{"compound": "CdGe0.75Si0.25As2", "space_group": "I-42d, No. 122", "system": "disordered solid solution", "method": "r²SCAN+rVV10", "enthalpy of mixing [meV per atom]": 0.6, "mixing enthalpy interaction parameter [eV per shared site]": 0.013, "ρ_calc [g cm⁻³]": 5.46, "volume in excess of the Vegard's law prediction [%]": 0.0}
{"compound": "PdMg4Y5", "space_group": "P4/mmm, No. 123", "system": "(001) facet, outermost layer Y, subsurface Mg, Y, Mg, Y and Pd and, on the other side, outermost layer Mg, subsurface Y, Mg, Y and Pd", "method": "r²SCAN", "mean surface excess energy per unit area [J/m2]": 1.01, "directionally averaged mean tensile surface stress f [N/m]": 1.2}